[r2SCAN] tetragonal NaTaO3 in P4/mbm (remark: has imaginary modes): most imaginary phonon frequency = -95 cm^-1, ω_max = 962 cm^-1
[r2SCAN] AgCuHgS4Sn in I-4: lattice vibrational free energy at 50 K = 30 meV atom⁻¹, lattice vibrational free energy at 100 K = 24 meV atom⁻¹, lattice vibrational free energy at 200 K = 0.0 meV atom⁻¹, lattice vibrational free energy at 298 K = -34 meV atom⁻¹, lattice vibrational free energy at 600 K = -182 meV atom⁻¹, lattice vibrational free energy at 1000 K = -437 meV atom⁻¹
[r2SCAN+rVV10] Pt2S6Sn in C2/m, temperature: 300 K: median speed of the phonons responsible for heat conduction along the easiest heat-flow direction = 2.8 km s⁻¹, median τ of heat-carrying phonons along the κ_max direction = 41 ps
[r2SCAN] BaMn2P2 in I4/mmm: root-mean-square displacement of barium along the c axis at 298 K = 0.109 Å, root mean square atomic displacement (Ba, ⊥ c, 298 K) = 0.109 Å, root-mean-square displacement of manganese along the c axis at 298 K = 0.099 Å, root mean square atomic displacement (Mn, ⊥ c, 298 K) = 0.082 Å, root-mean-square displacement of phosphorus along the c axis at 298 K = 0.091 Å, root mean square atomic displacement (P, ⊥ c, 298 K) = 0.087 Å